Computed values

r2SCAN+rVV10 predicts that WSnS4 (space group Cm) has a mean atomic volume of 20.9 A^3/atom.
GGA-PBEsol predicts that rhombohedral Sb4Te3 (space group R-3m, no. 166) (-1.5% uniaxial strain along [11-20]) has a mean atomic volume of 30.8 A^3/atom.